DFT results

harmonic transition-state theory on RPBE//rev-vdW-DF2 predicts that the reaction IrCp(CO)2* → IrCp(CO)* + CO* on Al/Ir-terminated IrAl(110) has a 200 °C forward rate constant, log10(k/s⁻¹) of 10.7, a 300 °C forward rate constant, log10(k/s⁻¹) of 11.1, a 400 °C forward rate constant, log10(k/s⁻¹) of 11.4, a common logarithm of the rate constant of the back reaction in s⁻¹ per site, at 300 °C and unit coverages of 3.8 and a log10 of the reactive sticking probability at 300 °C of 0.0.
harmonic transition-state theory on optB88-vdW//rev-vdW-DF2 predicts that the reaction CH2OH* → HCHO* + H* on Si-terminated MnP-type RhSi(011) (axes b < a < c) (remark: the same calculation in rev-vdW-DF2 missed its lab check on barriers) has a 200 °C forward rate constant, log10(k/s⁻¹) of 5.8, a 300 °C forward rate constant, log10(k/s⁻¹) of 6.8, a 400 °C forward rate constant, log10(k/s⁻¹) of 7.6 and a common logarithm of the rate constant of the back reaction in s⁻¹ per site, at 300 °C and unit coverages of 3.0.
harmonic transition-state theory on optB88-vdW//rev-vdW-DF2 predicts that the splitting of surface-bound CH₃N into surface-bound CH₂N and one hydrogen adatom on the molybdenum/silicon-terminated (110) face of tetragonal MoSi₂ (remark: the same calculation in rev-vdW-DF2 missed its lab check on barriers) has a 200 °C forward rate constant, log10(k/s⁻¹) of 4.6, a 300 °C forward rate constant, log10(k/s⁻¹) of 6.0, a 400 °C forward rate constant, log10(k/s⁻¹) of 6.9 and a common logarithm of the rate constant of the back reaction in s⁻¹ per site, at 300 °C and unit coverages of 8.5.
harmonic transition-state theory on r²SCAN+rVV10//rev-vdW-DF2 gives bond scission in SiCl₂N(CH₃)₂* yielding SiClN(CH₃)₂* + Cl* on Si-terminated TiSi(210) (axes chosen so that b < c < a) (remark: the same calculation in rev-vdW-DF2 missed its lab check on barriers) a 200 °C forward rate constant, log10(k/s⁻¹) of 12.1, a 300 °C forward rate constant, log10(k/s⁻¹) of 12.2, a 400 °C forward rate constant, log10(k/s⁻¹) of 12.3 and a common logarithm of the rate constant of the back reaction in s⁻¹ per site, at 300 °C and unit coverages of 10.1.
harmonic transition-state theory on rev-vdW-DF2 gives the reaction Ti(NH)I* + H* → Ti(NH)* + HI* on the N/Ti-terminated TiN(100) surface (remark: this method missed its lab check on barriers; no saddle, and the path may rise further) a common logarithm of the rate constant of the forward reaction in s⁻¹ per site, at 200 °C and unit coverages of -12.7, a common logarithm of the rate constant of the forward reaction in s⁻¹ per site, at 300 °C and unit coverages of -7.9, a common logarithm of the rate constant of the forward reaction in s⁻¹ per site, at 400 °C and unit coverages of -4.5 and a common logarithm of the rate constant of the back reaction in s⁻¹ per site, at 300 °C and unit coverages of 13.1.
harmonic transition-state theory on optB88-vdW//rev-vdW-DF2 gives the reaction Ir(C2H4)2(acac)* → Ir(CH3C(O)CC(CH3)O)(C2H4)2* + H* on Ir(211) (acac: acetylacetonate) (remark: the same calculation in rev-vdW-DF2 missed its lab check on barriers; it probably has a faster way to split) a 200 °C forward rate constant, log10(k/s⁻¹) of 6.4, a 300 °C forward rate constant, log10(k/s⁻¹) of 7.8, a 400 °C forward rate constant, log10(k/s⁻¹) of 8.8, a common logarithm of the rate constant of the back reaction in s⁻¹ per site, at 300 °C and unit coverages of -6.9 and a log10 of the reactive sticking probability at 300 °C of 0.0.
harmonic transition-state theory on r²SCAN+rVV10//rev-vdW-DF2 predicts that the decomposition of surface-bound CHCHO to surface-bound C₂H₂ and oxygen adatom on Ru(0001) (remark: the same calculation in rev-vdW-DF2 missed its lab check on barriers) has a 200 °C forward rate constant, log10(k/s⁻¹) of 3.1, a 300 °C forward rate constant, log10(k/s⁻¹) of 4.8, a 400 °C forward rate constant, log10(k/s⁻¹) of 6.0 and a common logarithm of the rate constant of the back reaction in s⁻¹ per site, at 300 °C and unit coverages of -6.4.
harmonic transition-state theory on r²SCAN+rVV10//rev-vdW-DF2 predicts that the decomposition of surface-bound BH₂N(CH₃)₂ to surface-bound BHN(CH₃)₂ and hydrogen adatom on Mo(321) (remark: the same calculation in rev-vdW-DF2 missed its lab check on barriers) has a 200 °C forward rate constant, log10(k/s⁻¹) of 12.1, a 300 °C forward rate constant, log10(k/s⁻¹) of 12.4, a 400 °C forward rate constant, log10(k/s⁻¹) of 12.5, a common logarithm of the rate constant of the back reaction in s⁻¹ per site, at 300 °C and unit coverages of 6.4 and a log10 of the reactive sticking probability at 300 °C of 0.0.
harmonic transition-state theory on optB88-vdW//rev-vdW-DF2 predicts that the dissociation of adsorbed O₃ into adsorbed O₂ and O on Cl-precovered Rh(111) (4.0 Cl atoms per nm²) (simulation cell of 1.01 nm² in the surface plane) (remark: the same calculation in rev-vdW-DF2 missed its lab check on clean surfaces' barriers; an adsorbed state may be short-lived; it may split as it lands; a stray imaginary mode, so a lower structure may lie near; no saddle was found on the path) has a 200 °C forward rate constant, log10(k/s⁻¹) of 12.6, a 300 °C forward rate constant, log10(k/s⁻¹) of 12.8 and a 400 °C forward rate constant, log10(k/s⁻¹) of 13.0.
harmonic transition-state theory on r²SCAN+rVV10//rev-vdW-DF2 gives the reaction Ti(CH3CH(CH3)O)4* + H* → Ti(CH3CH(CH3)O)3* + CH3CH(CH3)OH* on Si-terminated C54-TiSi2(111) (remark: the same calculation in rev-vdW-DF2 missed its lab check on barriers; the saddle is only one stage's, and another may be higher; DFT didn't follow the whole path) a common logarithm of the rate constant of the forward reaction in s⁻¹ per site, at 200 °C and unit coverages of -5.5, a common logarithm of the rate constant of the forward reaction in s⁻¹ per site, at 300 °C and unit coverages of -2.1, a common logarithm of the rate constant of the forward reaction in s⁻¹ per site, at 400 °C and unit coverages of 0.2 and a common logarithm of the rate constant of the back reaction in s⁻¹ per site, at 300 °C and unit coverages of 3.5.
harmonic transition-state theory on RPBE//rev-vdW-DF2 gives the reaction WOF4* + SiI3* → WOF3* + SiFI3* on Si-terminated tetragonal WSi2(112) (remark: further bonds break past the saddle) a common logarithm of the rate constant of the forward reaction in s⁻¹ per site, at 200 °C and unit coverages of 5.6, a common logarithm of the rate constant of the forward reaction in s⁻¹ per site, at 300 °C and unit coverages of 6.8, a common logarithm of the rate constant of the forward reaction in s⁻¹ per site, at 400 °C and unit coverages of 7.7 and a common logarithm of the rate constant of the back reaction in s⁻¹ per site, at 300 °C and unit coverages of 4.9.
harmonic transition-state theory on optB88-vdW//rev-vdW-DF2 gives the reaction CH3CH* → CH2CH* + H* on Si-terminated CoSi2(111) (remark: the same calculation in rev-vdW-DF2 missed its lab check on barriers) a 200 °C forward rate constant, log10(k/s⁻¹) of 1.4, a 300 °C forward rate constant, log10(k/s⁻¹) of 3.4, a 400 °C forward rate constant, log10(k/s⁻¹) of 4.8 and a common logarithm of the rate constant of the back reaction in s⁻¹ per site, at 300 °C and unit coverages of 3.9.
harmonic transition-state theory on RPBE//rev-vdW-DF2 gives the reaction Cu(C2H4)* → Cu* + C2H4* on Al-terminated θ-CuAl2(001) a 200 °C forward rate constant, log10(k/s⁻¹) of 9.1, a 300 °C forward rate constant, log10(k/s⁻¹) of 9.6 and a 400 °C forward rate constant, log10(k/s⁻¹) of 9.9.
harmonic transition-state theory on rev-vdW-DF2 gives the reaction SiFN(CH3)2* → N(CH3)2* + SiF* on Si-terminated IrSi(011) (axes b < a < c) (remark: this method missed its lab check on barriers) a 200 °C forward rate constant, log10(k/s⁻¹) of 5.5, a 300 °C forward rate constant, log10(k/s⁻¹) of 7.0, a 400 °C forward rate constant, log10(k/s⁻¹) of 8.0 and a common logarithm of the rate constant of the back reaction in s⁻¹ per site, at 300 °C and unit coverages of 11.2.
harmonic transition-state theory on rev-vdW-DF2 gives the decomposition of surface-bound CH₃NC(CH₃)O to surface-bound CH₃C(O)NCH₂ and hydrogen adatom on Ni(111) (remark: this method missed its lab check on barriers) a 200 °C forward rate constant, log10(k/s⁻¹) of 6.6, a 300 °C forward rate constant, log10(k/s⁻¹) of 7.6, a 400 °C forward rate constant, log10(k/s⁻¹) of 8.3 and a common logarithm of the rate constant of the back reaction in s⁻¹ per site, at 300 °C and unit coverages of 7.0.
harmonic transition-state theory on RPBE//rev-vdW-DF2 predicts that SiCl₂F₂(a) → SiClF₂(a) + Cl(a) on CoSi(100)-Co/Si (remark: an adsorbed state has a lower form, perhaps behind a barrier; DFT didn't follow the whole path; the reactant is unbound in this method, so this means little) has a 200 °C forward rate constant, log10(k/s⁻¹) of 6.4, a 300 °C forward rate constant, log10(k/s⁻¹) of 7.4 and a 400 °C forward rate constant, log10(k/s⁻¹) of 8.1.
harmonic transition-state theory on optB88-vdW//rev-vdW-DF2 predicts that CH₂C* → CH₂* + C* on Hf/N-terminated HfN(100) (remark: the same calculation in rev-vdW-DF2 missed its lab check on barriers; the program warned about an electronic state; the barrier may be too low, as DFT didn't follow the whole path) has a 200 °C forward rate constant, log10(k/s⁻¹) of -3.7, a 300 °C forward rate constant, log10(k/s⁻¹) of -0.8, a 400 °C forward rate constant, log10(k/s⁻¹) of 1.2 and a common logarithm of the rate constant of the back reaction in s⁻¹ per site, at 300 °C and unit coverages of 4.6.
harmonic transition-state theory on rev-vdW-DF2 predicts that the reaction CCHCHCHCHC* → CHCHCHC* + CHC* on Si-terminated Mo3Si(110) (remark: this method missed its lab check on barriers) has a 200 °C forward rate constant, log10(k/s⁻¹) of -0.6, a 300 °C forward rate constant, log10(k/s⁻¹) of 2.0, a 400 °C forward rate constant, log10(k/s⁻¹) of 3.9 and a common logarithm of the rate constant of the back reaction in s⁻¹ per site, at 300 °C and unit coverages of 3.2.
harmonic transition-state theory on r²SCAN+rVV10//rev-vdW-DF2 predicts that the reaction MoO2Cl2* + SiH3* → MoO2Cl* + SiH3Cl* on Si-terminated Mo5Si3(110) (remark: the same calculation in rev-vdW-DF2 missed its lab check on barriers) has a common logarithm of the rate constant of the forward reaction in s⁻¹ per site, at 200 °C and unit coverages of -2.0, a common logarithm of the rate constant of the forward reaction in s⁻¹ per site, at 300 °C and unit coverages of 0.7, a common logarithm of the rate constant of the forward reaction in s⁻¹ per site, at 400 °C and unit coverages of 2.5 and a common logarithm of the rate constant of the back reaction in s⁻¹ per site, at 300 °C and unit coverages of 0.5.
harmonic transition-state theory on RPBE//rev-vdW-DF2 gives the reaction CH3CHCHC* → CH2CHCHC* + H* on Al-terminated RuAl(100) (remark: the barrier may be too low, as DFT didn't follow the whole path) a 200 °C forward rate constant, log10(k/s⁻¹) of -0.2, a 300 °C forward rate constant, log10(k/s⁻¹) of 2.1, a 400 °C forward rate constant, log10(k/s⁻¹) of 3.7 and a common logarithm of the rate constant of the back reaction in s⁻¹ per site, at 300 °C and unit coverages of 4.6.
harmonic transition-state theory on RPBE//rev-vdW-DF2 predicts that CH₃CHCH₂(a) → CH₃CHCH(a) + H(a) on CoAl(110)-Al/Co has a 200 °C forward rate constant, log10(k/s⁻¹) of 11.2, a 300 °C forward rate constant, log10(k/s⁻¹) of 11.6, a 400 °C forward rate constant, log10(k/s⁻¹) of 11.9, a common logarithm of the rate constant of the back reaction in s⁻¹ per site, at 300 °C and unit coverages of 8.3 and a log10 of the reactive sticking probability at 300 °C of -2.6.
harmonic transition-state theory on RPBE//rev-vdW-DF2 predicts that Al(N(CH₃)₂)2* dissociation to Al(N(CH₃)₂)* + N(CH₃)₂* on the mixed Al/Ni termination of NiAl(110) has a 200 °C forward rate constant, log10(k/s⁻¹) of 4.3, a 300 °C forward rate constant, log10(k/s⁻¹) of 5.9, a 400 °C forward rate constant, log10(k/s⁻¹) of 7.1 and a common logarithm of the rate constant of the back reaction in s⁻¹ per site, at 300 °C and unit coverages of 9.0.
harmonic transition-state theory on optB88-vdW//rev-vdW-DF2 predicts that the decomposition of surface-bound SiH₃Br to surface-bound SiH₂Br and hydrogen adatom on W(110) (remark: the same calculation in rev-vdW-DF2 missed its lab check on barriers; it probably has a faster way to split) has a 200 °C forward rate constant, log10(k/s⁻¹) of 12.9, a 300 °C forward rate constant, log10(k/s⁻¹) of 12.9, a 400 °C forward rate constant, log10(k/s⁻¹) of 12.9, a common logarithm of the rate constant of the back reaction in s⁻¹ per site, at 300 °C and unit coverages of 9.4 and a log10 of the reactive sticking probability at 300 °C of 0.0.
harmonic transition-state theory on RPBE//rev-vdW-DF2 gives the reaction Ni(dmap)2* → Ni(CH3N(CH3)CHCH(CH3)O)(dmap)* + H* on Si-terminated NiSi2(111) (dmap: 1-dimethylamino-2-propoxide) a 200 °C forward rate constant, log10(k/s⁻¹) of -8.0, a 300 °C forward rate constant, log10(k/s⁻¹) of -4.3, a 400 °C forward rate constant, log10(k/s⁻¹) of -1.7, a common logarithm of the rate constant of the back reaction in s⁻¹ per site, at 300 °C and unit coverages of -13.0 and a log10 of the reactive sticking probability at 300 °C of -24.0.
harmonic transition-state theory on optB88-vdW//rev-vdW-DF2 gives the elementary step CH₂C(CH₂)C(CH₂)CH₂* → CH₂C(CH)C(CH₂)CH₂* + H* on the Ru/Si-terminated (110) surface of RuSi in the CsCl structure type (remark: the same calculation in rev-vdW-DF2 missed its lab check on barriers) a 200 °C forward rate constant, log10(k/s⁻¹) of 2.7, a 300 °C forward rate constant, log10(k/s⁻¹) of 4.4, a 400 °C forward rate constant, log10(k/s⁻¹) of 5.6 and a common logarithm of the rate constant of the back reaction in s⁻¹ per site, at 300 °C and unit coverages of 9.5.
harmonic transition-state theory on RPBE//rev-vdW-DF2 predicts that CH₄(a) → CH₃(a) + H(a) on the Si-terminated (101̄2) face of NbSi₂ (remark: the surface itself rearranges) has a 200 °C forward rate constant, log10(k/s⁻¹) of -3.4, a 300 °C forward rate constant, log10(k/s⁻¹) of -1.1, a 400 °C forward rate constant, log10(k/s⁻¹) of 0.6, a common logarithm of the rate constant of the back reaction in s⁻¹ per site, at 300 °C and unit coverages of 1.2 and a log10 of the reactive sticking probability at 300 °C of -14.2.
harmonic transition-state theory on RPBE//rev-vdW-DF2 predicts that the decomposition of surface-bound SiHCl₃ to surface-bound SiHCl₂ and chlorine adatom on Cu(111) (remark: the reactant is unbound in this method, so this means little) has a 200 °C forward rate constant, log10(k/s⁻¹) of 0.4, a 300 °C forward rate constant, log10(k/s⁻¹) of 2.6 and a 400 °C forward rate constant, log10(k/s⁻¹) of 4.1.
harmonic transition-state theory on r²SCAN+rVV10//rev-vdW-DF2 gives the reaction Ta(NH)* → TaN* + H* on N-terminated ε-TaN(10-11) (remark: the same calculation in rev-vdW-DF2 missed its lab check on barriers) a 200 °C forward rate constant, log10(k/s⁻¹) of 3.9, a 300 °C forward rate constant, log10(k/s⁻¹) of 5.5, a 400 °C forward rate constant, log10(k/s⁻¹) of 6.6 and a common logarithm of the rate constant of the back reaction in s⁻¹ per site, at 300 °C and unit coverages of -2.4.
harmonic transition-state theory on RPBE//rev-vdW-DF2 predicts that the dissociation of adsorbed CH₃NCCH₂ to adsorbed CH₃NCCH and H on Sc/Si-terminated ScSi(010) (unit cell with c < a < b) has a 200 °C forward rate constant, log10(k/s⁻¹) of 5.4, a 300 °C forward rate constant, log10(k/s⁻¹) of 6.8, a 400 °C forward rate constant, log10(k/s⁻¹) of 7.8, a common logarithm of the rate constant of the back reaction in s⁻¹ per site, at 300 °C and unit coverages of 4.0 and a log10 of the reactive sticking probability at 300 °C of 0.0.